According to rMS-RPBEl, CsKSe (R-3m) has an E_f of -1.07 eV per atom.

According to PET-OMAD-S (machine-learned potential), Na2HgSe2 (I4/mmm) has an E_f of -0.71 eV per atom.

According to OFR2, sodium yttrium sulfide (I4_1/amd) has an E_f of -2.00 eV per atom.

At the DFT (r2SCAN) level, alpha-tellurium dioxide shows an E_f of -1.06 eV per atom. Experiment gives it a formation enthalpy of -77.1 kcal/mol (298 K).

According to PET-OMat-S (machine-learned potential), Cd3Mg3S2Se4 (P3m1) has an E_f of -0.95 eV per atom.

According to hybrid DFT (HSE06), SrRhP (P6_3/mmc) (remark: doubtful: it includes the strain energy of another functional's geometry) has an E_f of -1.02 eV per atom.

According to HSE06+D3(BJ), Sb4Te4SeS (P2/m) has an E_f of -0.20 eV per atom.

According to DFT (LDA), Hf2TiTe3H6 (Cm) (remark: doubtful: it includes the strain energy of another functional's geometry) has an E_f of -0.63 eV per atom.

According to RPA@r2SCAN, KLiO2 (P6_3/mmc) has an E_f of -1.38 eV per atom.

At the MS-PBEl level, CrCdInF6 (P312) shows an E_f of -2.23 eV per atom.

At the TPSS level, KInS2 (I-4m2) shows an E_f of -0.93 eV per atom.

According to rVV10, PTe (I4/mmm) has an E_f of 0.24 eV per atom.

According to DFT (PBEsol), HfTi3Rh4As4 (P-43m) has an E_f of -0.92 eV per atom.

According to hybrid DFT (HSE06), half-Heusler TiIrAs has an E_f of -1.09 eV per atom.

According to DFT (PBEsol), Ge4SiC3 (P3m1) has an E_f of 0.36 eV per atom.

According to SevenNet-l3i5 (machine-learned potential), SrMg2Si2 (I4/mmm) has an E_f of -0.33 eV per atom.